Computed values

At the HSE06-D3(BJ)//r2SCAN+rVV10 level, dimethylbis(methylcyclopentadienyl)hafnium adsorbed on a full inhibitor layer of bis(dimethylamino)dimethylsilane (bound by SiMe2(NMe2)2 + H* → SiC4H12N* + C2H7N; 2.1 per nm²) on amorphous SiO2 with 4.1 OH/nm² (1.45 nm² cell) (remark: not checked against measurements; one patch of a glass that a learned potential made; the slab has a lower form) shows a molecular E_ads, negative for exothermic adsorption of -0.97 eV.
At the optB88-vdW//r2SCAN+rVV10 level, tetrakis(tert-butoxo)hafnium adsorbed on β-Si3N4(0001) with 6.0 OH/nm² and 6.0 NH/nm² (1.50 nm² cell) (remark: not checked against measurements; the slab has a lower form) shows a molecular E_ads, negative for exothermic adsorption of -1.35 eV.
According to optB88-vdW//r2SCAN+rVV10, HfCl4 adsorbed on a full inhibitor layer of trimethylamine (bound by NMe3 → C3H8N* + ½ H2; 3.4 per nm²) on clean W(110) surface (1.48 nm² cell) (remark: not checked against measurements; it binds more strongly between the inhibitors) has a molecular E_ads, negative for exothermic adsorption of -0.56 eV.
At the optB88-vdW//r2SCAN+rVV10 level, HfI4 adsorbed on a full inhibitor layer of pyridine (bound by pyridine → pyridine*; 2.5 per nm²), less one molecule per cell, on clean Ru(0001) surface (1.57 nm² cell) (remark: not checked against measurements; the inhibitors move aside, over an unknown barrier) shows a molecular E_ads, negative for exothermic adsorption of -3.63 eV.